compound	case	theory	remark	result
O vacancy with Mg in place of Hf beside it near the interface of amorphous HfO2 on amorphous SiO2	0.3 Å from interface 1 on the amorphous HfO₂ side	DFT-HSE06	one site in one model; a metastable level; the glass itself may hold the carrier; this method missed its lab check	ε(0/-1) − E_VBM, a-HfO₂ 5.25 eV
V_O defect in the interface region of a-HfO₂ on a-Al₂O₃	0.9 Å from interface 1 in a-Al₂O₃, coordinated by 2 Al and 1 Hf	TASK	one site in one model; a metastable level in HSE06; the same calculation in HSE06 missed its lab check	ε(+1/0) − E_VBM, a-HfO₂ 2.98 eV